| crystal | space group | method | result | experiment |
|---|---|---|---|---|
| orthorhombic K₂ZnTe₂ | Ibam | perturbation theory (r²SCAN) | ε$_∞$ (AMSET input) 4.5 | - |
| Cd$_2$CsBr$_5$ | #11 | r²SCAN+rVV10 | magnetic moment 0.00 μB per atom | - |
| walstromite (Ca$_2$BaSi$_3$O$_9$) | - | r²SCAN+rVV10 | heat of formation -3.33 eV per atom | - |
| TiZrN$_2$ | #166 | isotropic Eliashberg theory in r²SCAN | superconducting transition temperature from isotropic Eliashberg theory 13.0 K | - |
| LaAgO2 | R-3m | DFT-HSE06 | theoretical bandgap energy 4.23 eV | - |
| Zr$_5$ScN$_4$ | #12 | DFT-r2SCAN | G-modulus 103 GPa; Young's modulus of elasticity 259 GPa | - |
| Ca$_2$PF | #141 | DFT-r2SCAN | magnetic moment 0.00 μB per atom | - |
| 6H-carborundum | #186 | DFT-r2SCAN | heat of formation -0.30 eV per atom | formation enthalpy = -65.2 kJ/mol (6H, 298 K) |
| La$_7$Se$_8$ | #225 | DFT-r2SCAN | r2SCAN plasma frequency 3.27 eV; 300 K resistivity of 8-nm-wide square nanowires calculated with the r²SCAN functional 55.2 μΩ cm; ρ$_{ph}$(77 K) from Ziman's resistivity formula 8.06 μΩ cm; τ$_{Drude}$ (300 K, r2SCAN) 11.1 fs; temperature coefficient of the phonon-limited resistivity at room temperature in r2SCAN 0.347 % per K; ratio of the largest to the smallest principal resistivity calculated with r2SCAN 1.00 | - |
| (110)-oriented Ga$_2$GeS surface | #122 | DFT-r2SCAN | ionization potential 5.13 eV | - |
| Fe7Co | P4/mmm | r²SCAN+rVV10 | V/N 11.4 Å³ per atom | - |
| zincblende indium(III) phosphide | - | r²SCANh | theoretical E$_g$ (direct) 1.52 eV; theoretical band-gap energy (incl. SOC) 1.49 eV; ρ$_{calc}$ 4.73 g cm⁻³; formation energy with respect to competing phases -306 meV/atom | band gap = 1.35 eV (cubic (-43m)), density = 4.78 g/cm³ (zincblende) |
| (100)-oriented In$_2$CuBa$_8$ surface | #12 | r²SCAN+rVV10 | work function 2.33 eV | - |
| V$_2$In$_2$O$_7$ | #12 | DFT-r2SCAN | heat of formation -2.28 eV per atom | - |
| Dy3Ni7Be2 | R-3m | phonons alone in r²SCAN, at 300 K | r2SCAN electron mean free path at room temperature, including any spin-orbit correction 8.6 nm; r2SCAN electron-phonon resistivity at room temperature, SOC-corrected where applicable 24.38 μΩ cm | - |
| Hg$_2$CsCl$_5$ | #11 | r²SCAN+rVV10 | heat of formation -1.26 eV per atom | - |